## Gd on InGaAs2(001)
r²SCAN results
interfacial energy σ: -3.56 J/m2